Calculated properties

SrCa3Ge6 in Pm was studied in DFT-r2SCAN, where its mean bond length between the Sr site and its 4 nearest neighbours equals 3.094 Å.